First-principles data

hexagonal lanthanum(III) oxide (space group P3̄m1), hydrogen interstitial next to an oxygen vacancy, charge +1, at a 6-fold site of O, D3d symmetry / r²SCAN (remark: the H fills the vacancy) / mean bond length d_H–La from the defect H to its 6 nearest La atoms (70-atom host supercell, 1×1×1 k-mesh) 2.811 Å / total magnetic moment (spin contribution) 0 μ_B